AgAuS (P1, #1), P1 ordering, 62% unlike pairs
functional: rev-vdW-DF2
remark: doubtful: the cells may differ in a second way, such as a distortion that only some of them made, so their differences needn't come from the stated change
total-energy difference E − E(ordered P21/m): -13.42 meV atom⁻¹

TeAsI (Pm, #6), Pm ordering, 67% unlike pairs
functional: vdW-DF-cx
remark: doubtful: it includes the strain energy of another functional's geometry
total-energy difference E − E(ordered P21/m): 148.8 meV atom⁻¹

AgNCO (Pm, #6), Pm ordering, 100% unlike pairs
functional: SevenNet-l3i5 (machine-learned potential)
remark: doubtful: it includes the strain energy of another functional's geometry
total-energy difference E − E(ordered P21/m): 71.10 meV atom⁻¹

Mo2SSe3 (Cm)
functional: r²SCAN+D3(BJ)
total-energy difference E − E(ordered P21/m): 3.617 meV atom⁻¹

ZrSeTe (P3m1, #156)
functional: vdW-DF-C09
remark: doubtful: it includes the strain energy of another functional's geometry
total-energy difference E − E(ordered P21/m): -10.60 meV atom⁻¹

SbSeCl (C2, #5)
functional: HSE06+D3(BJ)
remark: doubtful: it includes the strain energy of another functional's geometry
total-energy difference E − E(ordered P21/m): 85.64 meV atom⁻¹